DFT results

RPBE run on Ru substituting for Si at the (103)[010] symmetric tilt grain boundary in C11b WSi2, one solute atom per 1.00 nm² (remark: not checked against measurements; the solute relaxes over 1 Å off that site) finished: segregation energy at the most stable site, relative to a substitutional site in bulk WSi2 (negative = favorable segregation) = -1.76 eV